{"compound": "half-Heusler VCoSn", "method": "PET-OMat-S (machine-learned potential)", "volume per atom [A^3/atom]": 16.3}
{"compound": "Mg2CdSnO4", "space_group": "Pm", "system": "Ag-on-Mg substitution (site 1 of 2), 1 out of 8", "method": "MS2", "remark": "doubtful: it includes the strain energy of another functional's geometry", "substitution energy E_sub [eV]": 4.66}
{"compound": "TiVCo2Si2 (100)", "space_group": "Pmn2_1", "system": "5.4 Å slab", "method": "LDA", "DOS within ~0.2 eV of EF [states/eV per atom]": 1.151}
{"compound": "La3SiI5 (010)", "space_group": "P-1", "system": "8.7 Å slab", "method": "PBEsol+D3", "theoretical energy gap [eV]": 0.56}